Calculated properties

With HSE06, we obtain for a Ga atom (bonded to 4 As at 2.49 Å; 8.1 Å into the In0.5Ga0.5As from the interface) in a stack of pseudomorphic In0.5Ga0.5As on InP(001) (remark: one small model of the interface; the alloy is an ordered stand-in) a ground-state intrinsic atomic orbital (IAO) charge on the gallium atom of 0.11 e.

Calculations on a Ga atom (bonded to 4 N at 1.94 to 1.97 Å; 3.4 Å from the defect's centre; 3.9 Å into the GaN from the interface at the N face (000-1) of GaN) at interstitial H (charge +1; 5.2 Å into the GaN from the interface at the N face (000-1) of GaN) in a stack of GaN capped with SiO₂ on its polar surfaces with HSE06 (remark: one small model of the interface) yield a ground-state intrinsic atomic orbital (IAO) charge on the gallium atom of 0.86 e.

Calculations on a Ga atom (bonded to 4 O at 1.81 to 1.90 Å; 4.3 Å into the amorphous In3GaZn2O8 from the interface) in a stack of a-Al₂O₃/a-In₃GaZn₂O₈ stack with HSE06 (remark: one small model of the interface) yield a ground-state intrinsic atomic orbital (IAO) charge on the gallium atom of 1.05 e.

Calculations on a Ga atom (bonded to 3 O at 1.87 to 1.94 Å and 1 In at 2.70 Å; 1.7 Å from the defect's centre; 6.8 Å into the amorphous InGaZnO4 from the interface) at an O vacancy (charge 0; 5.2 Å into the amorphous InGaZnO4 from the interface) in a stack of a-HfO₂/a-InGaZnO₄ stack with HSE06 (remark: one small model of the interface) yield a ground-state intrinsic atomic orbital (IAO) charge on the gallium atom of 0.74 e.